Computed values

crystal & space group & case & theory & remark & change in the ideal tensile strength from the pure host's [%] \\
\hline
TiN & Fm-3m & ordered alloy with W on 1 of 8 Ti sites, neutral Ti7WN8 cell of symmetry Fm-3m, in tension along [100], other stresses relaxed & RPBE & not checked against measurements; earlier instabilities weren't tested; the pure host has one before its peak; too small to tell from the k-mesh's error & -0.9 \\